Computed values

We ran rVV10 on C2N2Te (space group Cmce, no. 64) and found that its average electron effective mass is 1.09 m₀.

We ran r2SCAN+D3(BJ)-ATM on ilmenite CdSnO3 (space group R-3, no. 148) (uniaxial strain ∥ [1-100]: +1.2%) and found that its average electron effective mass is 0.20 m₀.

We ran DFT-PBEsol on KLiSn4Cl10 (space group I422, no. 97) (pressurized to 3 GPa) (remark: doubtful: the result may have an error that comes from the set-up or the analysis) and found that its average electron effective mass is 0.45 m₀.

We ran GLLB-SC on GeH3BCl5NSi (space group P21/m, no. 11) (pressurized to 3 GPa) and found that its average electron effective mass is 2.61 m₀.

We ran SCAN on Be2Cd3Se2Te3 (space group R3m) and found that its average electron effective mass is 0.13 m₀.

We ran DFT-r2SCAN on Rb2NiCl5 (space group I4mm, no. 107) and found that its average electron effective mass is 2.78 m₀.

We ran rVV10 on C12H8O4S4 (space group C2221, no. 20) (biaxially strained by +1.2% in the (001) plane) and found that its average electron effective mass is 1.96 m₀.

We ran DFT-PBEsol on SrO (space group P63/mmc) and found that its average electron effective mass is 0.69 m₀. Measurements on SrO (Fm-3m) find an electron mass of 0.77 m_e (polaron, Hall mobility).

We ran DFT (LDA) on CsSe3 (space group P-1, no. 2) and found that its average electron effective mass is 0.95 m₀.

When monoclinic Ba2BiTaO6 (uniaxial [010] strain of -4.5%, laterally clamped) is calculated with DFT-HSE06, the average electron effective mass is 0.48 m₀.

We ran DFT-HSE06 on La3TiO4Cl5 (space group Pnma, no. 62) (-3% equibiaxial strain in (100), other strain components zero) and found that its average electron effective mass is 1.87 m₀.

When Y2S2Se (space group C2/m, no. 12) is calculated with DFT-r2SCAN, the average electron effective mass is 0.48 m₀.

When ZrGeSiN4 (space group Imma, no. 74) (biaxially strained by +0.5% in the (001) plane) is calculated with DFT-PBEsol, the average electron effective mass is 0.37 m₀.

When GaBN2 (space group P-6m2, no. 187) (pressurized to 4 GPa) is calculated with r2SCAN+D3(BJ), the average electron effective mass is 0.45 m₀.

We ran DFT-PBEsol on Rb2CsNbO4 (space group I-42m, no. 121) and found that its average electron effective mass is 0.53 m₀.

We ran TASK on stibnite Sb2S3 (space group Pnma, no. 62) and found that its average electron effective mass is 0.43 m₀.